orthorhombic BaSnTi2O6 in Amm2, no. 38 / PBEsol / bulk elastic modulus: 77 GPa
cubic Sr2ZrTiO6 in Fm-3m, no. 225 / PBEsol / bulk elastic modulus: 175 GPa